4-atom Sb cluster on the bare, p(2×2)-reconstructed Si(100) surface with buckled dimers, lowest total energy among the structures sampled, no cluster-surface reaction
functional: r2SCAN+rVV10
remark: this method missed its lab check
mean adsorption energy per atom relative to free atoms (positive = exothermic): 3.55 eV
E_2 + E_2 − E_N (adsorbed clusters, N the total number of atoms): -0.80 eV

Nb_6/β-Si3N4(10-10), NH2 density 4.5 nm⁻², NH density 4.5 nm⁻², lowest total energy among the structures sampled, no cluster-surface reaction
functional: rev-vdW-DF2
remark: the same calculation in r2SCAN+rVV10 missed its lab check; rests on an intact structure that is metastable against reacting with the surface; the program warned about an electronic state
mean adsorption energy per atom relative to free atoms (positive = exothermic): 5.04 eV